optB88-vdW gives WC-type molybdenum monophosphide (+1.5% biaxial strain in the (0001) plane, other dimensions held) a ρλ figure of merit for basal-plane transport of 13.15 10⁻¹⁶ Ω m², a bulk resistivity × MFP, c direction of 9.353 10⁻¹⁶ Ω m², an E$_{strain}$ of 8.570 meV atom⁻¹ and an average in-plane normal stress (+ tensile, − compressive) of 6.295 GPa.

GGA-PBEsol predicts that LiTaTi$_2$ (space group P4/mmm) (on the lattice of Ti2TaZn) has a ρλ figure of merit for basal-plane transport of 7.329 10⁻¹⁶ Ω m² and a bulk resistivity × MFP, c direction of 12.81 10⁻¹⁶ Ω m².

GGA-PBEsol predicts that ordered Pd$_2$Ge$_{0.5}$Si$_{0.5}$ (space group P4mm) has a ρλ figure of merit for basal-plane transport of 29.34 10⁻¹⁶ Ω m², a bulk resistivity × MFP, c direction of 40.93 10⁻¹⁶ Ω m², a Poisson's ratio (Hill) of 0.371, an aggregate compressional wave velocity V$_P$ of 4.998 km s⁻¹, a polycrystalline transverse sound velocity of 2.262 km s⁻¹ and a Debye temperature Θ$_D$ from the average sound velocity of 309.7 K.

GGA-PBEsol predicts that Ti3Ni2Ga (space group P4/mmm) has a ρλ figure of merit for basal-plane transport of 8.085 10⁻¹⁶ Ω m², a bulk resistivity × MFP, c direction of 13.85 10⁻¹⁶ Ω m², a Poisson's ratio (Hill) of 0.358, an aggregate compressional wave velocity V$_P$ of 5.664 km s⁻¹, a polycrystalline transverse sound velocity of 2.665 km s⁻¹ and a Debye temperature Θ$_D$ from the average sound velocity of 372.0 K.

GGA-PBEsol predicts that GaZnPdBa (space group R3m) has a ρλ figure of merit for basal-plane transport of 11.97 10⁻¹⁶ Ω m², a Poisson's ratio (Hill) of 0.336, an aggregate compressional wave velocity V$_P$ of 3.529 km s⁻¹, a polycrystalline transverse sound velocity of 1.753 km s⁻¹ and a Debye temperature Θ$_D$ from the average sound velocity of 203.5 K.

GGA-PBEsol gives Au$_2$LaBaAs$_2$ (space group P$\bar{3}$m1) a ρλ figure of merit for basal-plane transport of 19.91 10⁻¹⁶ Ω m², a Poisson's ratio (Hill) of 0.292, an aggregate compressional wave velocity V$_P$ of 3.629 km s⁻¹, a polycrystalline transverse sound velocity of 1.966 km s⁻¹ and a Debye temperature Θ$_D$ from the average sound velocity of 223.7 K.

r²SCAN gives silver aluminum ditelluride (space group R$\bar{3}$m) (on the lattice of InAlTe2) a ρλ figure of merit for basal-plane transport of 62.55 10⁻¹⁶ Ω m² and a bulk resistivity × MFP, c direction of 166.7 10⁻¹⁶ Ω m².

GGA-PBEsol predicts that AlPdNb (space group I4mm) (on the lattice of NbPdGa) has a ρλ figure of merit for basal-plane transport of 13.41 10⁻¹⁶ Ω m² and a bulk resistivity × MFP, c direction of 26.40 10⁻¹⁶ Ω m².

GGA-PBEsol predicts that BaLuPd2P2 (space group P-3m1) has a ρλ figure of merit for basal-plane transport of 16.92 10⁻¹⁶ Ω m², a bulk resistivity × MFP, c direction of 887.8 10⁻¹⁶ Ω m², a Poisson's ratio (Hill) of 0.322, an aggregate compressional wave velocity V$_P$ of 4.357 km s⁻¹, a polycrystalline transverse sound velocity of 2.234 km s⁻¹ and a Debye temperature Θ$_D$ from the average sound velocity of 272.8 K.

r²SCAN gives ZnLiPt (space group I4mm) (on the lattice of PtAuZn) a ρλ figure of merit for basal-plane transport of 11.11 10⁻¹⁶ Ω m² and a bulk resistivity × MFP, c direction of 17.57 10⁻¹⁶ Ω m².

r²SCAN predicts that ZrTaNb (space group P3m1) has a ρλ figure of merit for basal-plane transport of 10.11 10⁻¹⁶ Ω m² and a bulk resistivity × MFP, c direction of 6.058 10⁻¹⁶ Ω m².

GGA-PBEsol gives Zn$_3$Ca$_2$Sr (space group P4/mmm) a ρλ figure of merit for basal-plane transport of 11.64 10⁻¹⁶ Ω m², a bulk resistivity × MFP, c direction of 16.68 10⁻¹⁶ Ω m², a Poisson's ratio (Hill) of 0.228, an aggregate compressional wave velocity V$_P$ of 3.969 km s⁻¹, a polycrystalline transverse sound velocity of 2.355 km s⁻¹ and a Debye temperature Θ$_D$ from the average sound velocity of 265.6 K.